Task: estimate the DFT (r2SCAN) result for orthorhombic ScTcSi in Pnma, no. 62.
Answer: ρ_calc 5.92 g/cm^3, decomposition energy (negative if stable) -63 meV/atom, E_coh 5.76 eV per atom and N(EF) 0.44 per eV per atom

Task: estimate the r2SCAN+rVV10 result for rhombohedral lanthanum oxyfluoride.
Answer: ρ_calc 6.10 g/cm^3, decomposition energy (negative if stable) -54 meV/atom and E_coh 6.86 eV per atom
Experimentally, LaOF (phase not stated) has a density of 6.02 g/cm³.

Task: estimate the DFT (r2SCAN) result for orthorhombic K2Be3S4 in Ibam, no. 72.
Answer: ρ_calc 2.29 g/cm^3, decomposition energy (negative if stable) -26 meV/atom and E_coh 4.08 eV per atom

Q: What does r2SCAN+rVV10 give for monoclinic CaThAsI3 in P21/m, no. 11?
A: The ρ_calc is 5.55 g/cm^3, the decomposition energy (negative if stable) is 111 meV/atom and the E_coh is 4.23 eV per atom.

Task: estimate the DFT (r2SCAN) result for SmRu2B2 in Fddd.
Answer: ρ_calc 8.53 g/cm^3, decomposition energy (negative if stable) -74 meV/atom and N(EF) 0.34 per eV per atom

Task: estimate the DFT (r2SCAN) result for rhombohedral Mg3Ti2O5 in R-3m, no. 166.
Answer: ρ_calc 4.43 g/cm^3, decomposition energy (negative if stable) 45 meV/atom and E_coh 5.73 eV per atom

Task: estimate the r2SCAN+rVV10 result for orthorhombic Li2SnTeO6 in Pnn2, no. 34.
Answer: ρ_calc 5.48 g/cm^3, decomposition energy (negative if stable) -12 meV/atom and E_coh 4.44 eV per atom

Q: What does DFT (r2SCAN) give for tetragonal CaPb2 in I41/amd, no. 141?
A: The ρ_calc is 8.44 g/cm^3, the decomposition energy (negative if stable) is 32 meV/atom, the E_coh is 3.03 eV per atom and the N(EF) is 0.42 per eV per atom.